According to r²SCAN, Hg2SeS (space group Pna21) has a density of 7.63 g/cm^3, an energy relative to competing phases of 15 meV per atom and a DOS(EF) of 0.00 per eV per atom.
According to r²SCANh, Ca5Ge4Te9 (space group P-3m1) has a volume of 30.1 Å³/atom.